Simulation summary

According to r²SCAN+rVV10, CoCp2 adsorbed on Si(111), with one H on each top Si atom (coverage 0.87 per nm², intact) (remark: the gap nearly closes, so it's sensitive to the cell and method) has a shortest adsorbate-surface Co(ads)···H(surf) contact (non-bonded) of 3.22 angstrom and a largest change in Co-C bond length on adsorption of -0.018 angstrom.